Q: What does HSE06 on r²SCAN geometries give for a Ga atom (bonded to 4 O; 3.88 Å from the defect) at an O vacancy holding one H (charge +1; as H on metal; the missing O was bonded to 2 In, 1 Ga and 1 Zn; nearest metals Ga at 1.8 Å, Zn at 2.0 Å, In at 2.5 Å, In at 3.1 Å and In at 3.7 Å) in low-density a-InGaZnO4 (ρ = 5.24 g/cm³) (remark: such values missed their lab check; a learned potential made the glass)?
A: The quadrupole coupling C_Q of ⁷¹Ga is 26.2 MHz.